Q: What does r2SCAN+U give for ZnCoPuO6 (#163)?
A: The sizes of spin moments (with spin-orbit coupling, Pu) is 1.09 μB and the net spin moment (with spin-orbit coupling) is 0.95 μB per formula unit.